| Compound | Symmetry | System | Method | Remark | Result |
|---|---|---|---|---|---|
| Hf1 O4 Zr1 | P21 | point defect Pb_Hf, ordered phase of the alloy | HSE06 | this charge state isn't settled | Pb–O nearest-neighbour bond length for charge +2 2.04 angstrom; Pb displacement from the ideal lattice site, charge state +2 0.19 angstrom |
| hafnon (HfSiO4) | - | point defect Pb_Hf | r²SCAN | - | Pb–O nearest-neighbour bond length for charge 0 2.16 angstrom; Pb displacement from the ideal lattice site, charge state 0 0.00 angstrom; Pb–O nearest-neighbour bond length for charge -2 2.33 angstrom; Pb displacement from the ideal lattice site, charge state -2 0.00 angstrom |